compound  case  functional  remark  net spin polarization N↑ − N↓ in charge state +1 [μB]  closest-neighbor bond length of the C atom, to O, charge state +1 [angstrom]  partial charge of the carbon atom from intrinsic atomic orbitals, charge state +1 [e]  peak single-atom spin from Hirshfeld population analysis, on C, in the +1 charge state [μB]
interstitial carbon near the 4H-SiC(11̄00)/SiO₂ interface  1.0 Å into the amorphous SiO2 from interface 2, bonded to 1 C + 1 O at charge +2, bonded to 1 C + 1 O + 1 Si at charge -2  DFT-HSE06  one site in one model  1  1.232  0.36  0.54